DFT results

Compound & Space group & Case & Theory & Remark & Result \\
\hline
LaY$_{7}$O$_{12}$ & C2/c & oxygen monovacancy, site 8f at 0.13 0.36 0.03, in the growth that favours it most & r²SCAN with HSE06 band edges & - & formation energy with Fermi level at valence band top (charge +2) -6.40 eV; formation energy with Fermi level at valence band top (charge +1) -3.37 eV; formation energy with Fermi level at valence band top (charge 0) 0.76 eV; formation energy with Fermi level at valence band top (charge -1) 5.86 eV; formation energy with Fermi level at valence band top (charge -2) 11.19 eV \\
Zr6RuTe2 & P-62m & (11-20) surface, ending in Zr over 2 Zr and, on the other side, ending in 2 Zr over RuTe2 & r²SCAN & - & mean surface energy 1.36 J/m²; mean tensile surface stress averaged over directions 0.4 N/m \\
Cu$_{2}$Zn$_{0.25}$Fe$_{0.75}$GeSe$_{4}$ & I$\bar{4}$2m & random alloy & r²SCAN & - & mean sizes of spin moments in atomic spheres (Fe) 3.27 μB \\
(110)-oriented ZnMo$_{2}$O$_{4}$ surface & Fd$\bar{3}$m & terminated by half a layer of MoO$_{2}$ over ZnMoO$_{2}$, MoO$_{2}$ and ZnMoO$_{2}$, from the bulk band edges & HSE & - & ionization potential 4.5 eV \\
Mg$_{2}$ZnO$_{3}$ & Cmc2$_{1}$ & magnesium-site lithium & r²SCAN with HSE06 band edges & further charges may be stable & zero phonon line (electron capture at charge 0) 2.78 eV; relaxation energy (electron capture at charge 0) 0.90 eV; mean phonon energy (electron capture at charge 0) 55 meV; lower bound on the Huang Rhys factor (electron capture at charge 0) 16.2; classical barrier to nonradiative capture (electron capture at charge 0) 0.98 eV; emission peak if radiative (electron capture at charge 0) 1.88 eV \\
(102)-oriented BaV$_{3}$O$_{8}$ surface & P$\bar{1}$ & terminated by half a layer of O over O & r²SCAN+U & - & outer atoms move out from slab middle (O) -0.46 Å \\
4H-SiC & P6$_{3}$mc & nickel interstitial defect & r²SCAN with HSE06 band edges & further charges may be stable & zero phonon line (electron capture at charge +1) 2.44 eV; relaxation energy (electron capture at charge +1) 0.29 eV; mean phonon energy (electron capture at charge +1) 93 meV; lower bound on the Huang Rhys factor (electron capture at charge +1) 3.1; classical barrier to nonradiative capture (electron capture at charge +1) 4.06 eV; emission peak if radiative (electron capture at charge +1) 2.16 eV \\
(001)-oriented Sr$_{2}$BN$_{2}$F surface & Pnma & terminated by Sr over N, from the bulk band edges & HSE & - & electron affinity 1.2 eV \\
MgCuP & Pnma & self-trapped hole & r²SCAN & no self-trapped carrier was found & trapping energy 0.00 eV \\
(001)-oriented matlockite-type SmOCl surface & - & terminated by Cl over Sm & r²SCAN & 4f levels left out & theoretical gap at face 5.34 eV \\
beta-CdP2 & P43212 & (101) surface, ending in CdP over P & r²SCAN & - & outer atoms move out from slab middle (Cd) -0.68 Å; outer atoms move out from slab middle (P) 0.00 Å \\
BaLaCuS3 & Pnma & (101) surface, ending in Ba over S, S and S & r²SCAN & - & surface energy 0.6 J/m2 \\